r2SCAN+rVV10 predicts that a freestanding HfO2 membrane with (011) faces and 8 cation layers, derived from the monoclinic P21/c polymorph (each surface carrying 1 added H2O per 37 Å²) (remark: not checked against measurements) has an in-plane surface stress τ in the direction of the 5.09 Å cell vector (positive in tension) of -1.81 N/m, a surface stress component perpendicular to the 5.09 Å axis (positive in tension) of 1.93 N/m and a magnitude of the shear component of the surface stress along the 5.09 Å axis of 0.13 N/m.